DFT results

formula & space group & method & modulus of rigidity (G) [GPa] & elastic modulus [GPa] \\
\hline
sulvanite-type Cu3VSe4 & - & r2SCAN+rVV10 & 25 & 62 \\
As1 Ca3 N1 & Pnma, #62 & r2SCAN+rVV10 & 51 & 121 \\
O9 P2 Si1 V1 & P4/ncc, #130 & r2SCAN+U & 48.1 & 100 \\
Be5 Mg1 N4 & P2/m, #10 & GGA-PBE & 157 & 370 \\
Al1 Co2 Th2 & C2/c, #15 & r2SCAN meta-GGA & 30 & 82 \\
CsCl-type TiFe & - & r2SCAN meta-GGA & 117 & 295 \\
Al2 As2 K1 Ni4 & P4/mmm, #123 & r2SCAN meta-GGA & 35 & 87 \\
ordered W0.5Mo0.5Ni3 & P4/mmm, #123 & r2SCAN meta-GGA & 105 & 278 \\